DFT results

formula  case  functional  remark  ¹⁷O C_Q [MHz]  EFG asymmetry parameter η
non-crystalline InGaZnO4  O atom (bonded to 1 In and 2 Ga at 1.79 to 2.13 Å), defect-free, melt-quenched sample 4  DFT-r2SCAN  such values missed their lab check; a learned potential made the glass  -4.30  0.86